crystal  space group  case  functional  remark  result
interstitial Sn in amorphous AlN  -  charge +4, Fermi level at mid-gap, mean over cells' lowest sites  HSE06 on r²SCAN geometries  not checked against measurements; a learned potential made the glass  formation energy with μ_Sn set to the energy of an isolated Sn atom 1.14 eV
NiSi  Pnma  interstitial Cl, most stable site, Cl takes a site of Si and pushes that atom out, Cl next to 6 Ni and 3 Si, one Si atom moved from its own site to a site of Ni, host Ni displaced off the lattice sites, Cl taken from HCl with release of H2  r²SCAN+rVV10 on rescaled r²SCAN geometries  not checked against measurements; the small cell strains the interstitial, raising its energy  dissolution energy neglecting zero-point vibrations 5.54 eV; heat of solution with the ZPE correction calculated in r2SCAN 5.52 eV
Al3Sc  Pm-3m  Cr on Al's site  r2SCAN meta-GGA  not checked against measurements  Cr impurity formation energy, referenced to bulk Cr and bulk Al 0.70 eV
CoSi2  Fm-3m  Au on Co's site  optB86b-vdW on r²SCAN geometries  not checked against measurements  Au impurity formation energy, referenced to bulk Au and bulk Co 1.99 eV
interstitial Sr atom in amorphous hydrogenated silicon carbonitride, a-SiCN:H, containing 39 at.% H  -  charge +2, Fermi level at mid-gap, mean over cells' lowest sites  r2SCAN meta-GGA  not checked against measurements; the glass is a bond-switching model; the glass settled further in some cells  formation energy in the Sr-rich limit (bulk Sr reference) -0.02 eV; formation energy with μ_Sr set to the energy of an isolated Sr atom -1.85 eV
TiAl$_3$  I4/mmm, No. 139  bound F–vacancy pair, with the vacancy on the Ti site,, F next to 3 Al, including the vacancy's formation, F taken from HF with release of H2, removed Ti referred to the pure element  PBEsol on rescaled r²SCAN geometries  not checked against measurements  dissolution energy neglecting zero-point vibrations 2.46 eV; heat of solution with the ZPE correction calculated in r2SCAN 2.39 eV
an extra Au atom in hydrogenated amorphous silicon, with 10% H  -  charge -1, Fermi level at mid-gap, mean over cells' lowest sites  r2SCAN meta-GGA  not checked against measurements; a learned potential made the glass  formation energy in the Au-rich limit (bulk Au reference) -0.50 eV; formation energy with μ_Au set to the energy of an isolated Au atom -3.93 eV
TiSi2  Fddd  Sn on Si's site  optB86b-vdW on r²SCAN geometries  not checked against measurements  Sn impurity formation energy, referenced to bulk Sn and bulk Si 1.30 eV